Compound, Space group, Case, experiment, Theory, Remark, Result
Ni4Au3, I4/mmm, "(100) surface, 6.9 Å film", -, r²SCAN, doubtful: it includes the strain energy of another functional's geometry, surface energy 1.52 J/m2
Ge13Si, "R3, rhombohedral", -, -, PBEsol, -, computed gap between filled and empty levels 0.151 eV
Ti2NbPd8, C2/m, -, -, HSE06, doubtful: it includes the strain energy of another functional's geometry, energy of formation -0.66 eV/atom
Sc2Ag2SnS6, C2/m, -, -, PBEsol, -, lowest optical phonon at the zone centre (negative if imaginary) 44.67 cm⁻¹
Na3AsSe3, "R3c, rhombohedral", "Si_As defect, 1/4 substitution", -, r²SCAN, -, lattice constant a 11.87 Å; lattice constant c 8.650 Å; mean distance from the doped site to its 3 nearest neighbours 2.280 Å; change in volume per atom 0.486 %
VCu5Al2, Pmmm, "neutral V vacancy, 32-atom cell", -, PBEsol+DMFT, -, largest lasting moment of a d shell in the paramagnet 1.965 μB; largest instantaneous moment of a d shell 2.635 μB
Pd3Cu, -, "thin (0001)-oriented layer, film thickness ~9 Å", -, AM05, -, work function 5.15 eV
Cu2MnGeS4, Pmn21, "neutral Ge-on-Mn antisite, 32-atom cell", -, PBEsol+DMFT, -, largest lasting moment of a d shell in the paramagnet 4.758 μB; largest instantaneous moment of a d shell 4.784 μB
PtSi2, Fm-3m, "Zn substituting for Pt, 1 in 16", -, OFR2, -, density of states within about 0.4 eV of the Fermi level 0.333 states/eV per atom
In3Se, "R-3m, rhombohedral", "(10-10)-oriented surface, thickness t = 5.7 Å", -, HSE06, doubtful: it includes the strain energy of another functional's geometry, surface energy 0.34 J/m2
BeCdGe2As4, I-4, "neutral As-on-Cd antisite, 32-atom cell, from the pure elements", -, r²SCAN, doubtful, defect formation energy 2.31 eV
chalcopyrite copper aluminum disulfide, -, "Sn_Cu defect, 1/10 substitution", -, r²SCAN, -, substitution energy 3.55 eV
MgZrPtPd, "F-43m, cubic", -, -, PBEsol, -, density of states within about 0.2 eV of the Fermi level 0.621 states/eV per atom; mean Fermi velocity 5.398 10⁵ m/s; shear modulus (Hill average) 38.93 GPa; Young's modulus (Hill average) 107.5 GPa; elastic constant C11 177.7 GPa; elastic constant C12 137.0 GPa
TiPdSi, "Pnma, orthorhombic", "(110)-oriented surface, thickness t = 8.0 Å", -, r2SCAN+D3(BJ), doubtful: it includes the strain energy of another functional's geometry, surface energy 2.65 J/m2
NbPd8, -, "thin (100)-oriented layer, approx. thickness: 8 Å, orientation: {110} (parent cubic basis), substitution: Pt for outermost Pd", -, HSE06, -, work function 5.44 eV
WV2O6, "P42/mnm, tetragonal", "In_W defect, 1/4 substitution", -, HSE06, -, density of states within about 0.4 eV of the Fermi level 0.054 states/eV per atom; spin polarisation near the Fermi level 99.99 %; net spin moment of the cell 13 μB; largest spin moment on one atom 1.603 μB
Bi3Te2Se2, "C2/m, monoclinic", "(110)-oriented surface, thickness t = 12.5 Å", -, r²SCAN, -, work function 4.10 eV
Sc2ZrTaNi8Ga4, "Imm2, orthorhombic", -, -, PBEsol+DMFT, -, largest lasting moment of a d shell in the paramagnet 0.051 μB; largest instantaneous moment of a d shell 1.026 μB; mass enhancement of the quasiparticles 1.131
YBiCl6, C2, "S substituting for Cl (site 2 of 3), 1 in 24", -, DD-r2SCANH, -, computed gap between filled and empty levels 3.495 eV; net spin moment of the cell 1 μB; largest spin moment on one atom 0.776 μB
Zr2N2O, "Immm, orthorhombic", "+3% biaxial strain in the (100) plane, indexed on the ordered cell", -, GW (G0W0@r2SCAN), -, computed widest gap near the Fermi level 2.891 eV; computed gap between filled and empty levels 2.891 eV
La3RhSe2, "I4/mmm, tetragonal", "(110)-oriented surface, thickness t = 12.1 Å", -, optB88-vdW, doubtful: it includes the strain energy of another functional's geometry, surface energy 0.74 J/m2
PdAg4Zn5, "P4/mmm, tetragonal", -, -, PBEsol, -, volume 14.9 Å³/atom
gadolinium monosilicide, "Pnma, orthorhombic", "(010)-oriented surface, thickness t = 3.8 Å", -, r²SCAN, -, net moment 3.53 μB/atom
UHg2, "P6/mmm, hexagonal", "(10-10)-oriented surface, thickness t = 4.4 Å", -, HSE06, doubtful: it includes the strain energy of another functional's geometry, surface energy 0.94 J/m2
β-Y2NCl3, -, "I_Cl defect (site 2 of 3), 1/18 substitution", -, WC, -, computed widest gap near the Fermi level 1.972 eV; computed gap between filled and empty levels 1.972 eV
Co2AgCu, "I4/mmm, tetragonal", "(100)-oriented surface, thickness t = 7.1 Å", -, r²SCAN, -, mean distance to the nearest neighbour 2.495 Å; distance between the film's outermost nuclei 5.835 Å; shortest distance between two atoms 2.425 Å
Na2ThF6, P-31m, "neutral Na vacancy, 27-atom cell, from the pure elements", -, mBEEF, doubtful: it includes the strain energy of another functional's geometry, defect formation energy 7.60 eV
Ge8S3Se3Te2, "Cm, monoclinic", "nanosheet, layer number N = 1", -, r2SCAN+SOC, doubtful, electron affinity 3.53 eV
alumina, "P21/c, monoclinic", "(001)-oriented surface, thickness t = 10.1 Å", Al2O3 (amorphous): electron affinity 3 eV, BLYP, -, electron affinity 4.52 eV
CsLi2Sb, "Pmmn, orthorhombic", -, -, r²SCAN, -, energy of formation -0.71 eV/atom
KIBr2, "R-3m, rhombohedral", "(10-10)-oriented surface, thickness t = 9.1 Å", -, r²SCAN, -, ionization energy 6.26 eV
Cs2PbGeBr6, "Fm-3m, cubic", -, -, r²SCAN, -, lattice constant a 11.47 Å